{"compound": "Y at the Σ5 (001) twist boundary in face-centred cubic Cu", "system": "most stable site, one solute atom per 0.64 nm²", "method": "r2SCAN meta-GGA", "distance from the Y solute to the nearest Cu atom [angstrom]": 2.75, "net Bader charge of the Y solute [e]": 1.63, "Y solute Voronoi volume [Å^3]": 15.6}